| Formula | Space group | System | Method | Remark | Result |
|---|---|---|---|---|---|
| A15 Nb$_{3}$Pt | - | Cr atom occupying a Pt lattice site, 1 out of 8 | DFT-LDA | - | mean density of states in a window of roughly ±0.4 eV centred on E$_{F}$ 1.010 states/eV per atom |
| Ca$_{2}$Pt$_{2}$GaSn$_{3}$ | Cm | neutral missing Ga atom, 32-site supercell | HSE06 hybrid DFT | - | mean density of states in a window of roughly ±0.4 eV centred on E$_{F}$ 0.283 states/eV per atom |
| HfZn$_{3}$Ga$_{3}$ | R$\bar{3}$m | Sn atom occupying a Ga lattice site, 1 out of 12 | r2SCAN+SOC | - | mean density of states in a window of roughly ±0.4 eV centred on E$_{F}$ 0.236 states/eV per atom |
| HgPbTe2 | P4/mmm | - | SCAN+rVV10 | doubtful | mean density of states in a window of roughly ±0.4 eV centred on E$_{F}$ 0.448 states/eV per atom |
| La8Ge3Se5 | R-3m | P substituting for Se (site 1 of 3), 1 in 10 | HSE06 hybrid DFT | - | mean density of states in a window of roughly ±0.4 eV centred on E$_{F}$ 0.214 states/eV per atom |
| Ir2AuZn3 | Cmmm | neutral Au-on-Ir antisite, 24-atom cell | BEEF-vdW | - | mean density of states in a window of roughly ±0.4 eV centred on E$_{F}$ 0.278 states/eV per atom |
| Zr3Pt5 | P4/mmm | Ti substituting for Zr (14-fold site), 1 in 12 | r2SCAN+SOC | - | mean density of states in a window of roughly ±0.4 eV centred on E$_{F}$ 0.461 states/eV per atom |
| MnFeSi$_{2}$ | P4/mmm | neutral Si antisite on the Fe site, 32-site supercell | r2SCAN meta-GGA | doubtful: a missing or small moment may come from starting with too little spin, or none | mean density of states in a window of roughly ±0.4 eV centred on E$_{F}$ 0.580 states/eV per atom |
| RuIr6Ni | P4/mmm | neutral Ir vacancy (next to 8 Ir and 4 Ni), 32-atom cell | vdW-DF-cx | - | mean density of states in a window of roughly ±0.4 eV centred on E$_{F}$ 1.141 states/eV per atom |
| Ti7Cu3Al4 | P4mm | Nb substituting for Ti (site 3 of 7), 14.3% Nb | MS1 | - | mean density of states in a window of roughly ±0.4 eV centred on E$_{F}$ 0.831 states/eV per atom |
| ScFeZn$_{4}$ | F$\bar{4}$3m | neutral Zn antisite on the Fe site, 24-site supercell | r2SCAN meta-GGA | - | mean density of states in a window of roughly ±0.4 eV centred on E$_{F}$ 0.444 states/eV per atom; spin polarization P close to the Fermi level -9.84 %; net spin magnetization integrated over the cell 3.188 Bohr magnetons; highest spin magnetic moment among all atomic sites 2.460 Bohr magnetons |
| Mo2V2S7Se | P1 | P substituting for S (site 1 of 7), 1 in 14 | MS-PBEl | - | mean density of states in a window of roughly ±0.4 eV centred on E$_{F}$ 0.416 states/eV per atom |